Calculated properties

| Formula | Case | Functional | Remark | Shortest Si-O bond distance [Å] | Si-O bond length (max) [Å] | Si–H bond length [Å] |
|---|---|---|---|---|---|---|
| amorphous SiO2 after drying, with 1.4 free OH/nm² and exposed, strained Si centers | surface Si atom (bonded to 4 O and H; 1.5 Å below the adsorbate-free surface's top heavy atom) beside intact adsorbed SiHMe3, at a coverage of 0.69/nm² | r²SCAN+rVV10 | one small patch, and a learned potential made the glass; the surface is metastable, as it has a lower form; at best metastable, as a reacted form is lower | 1.68 | 1.72 | 1.70 |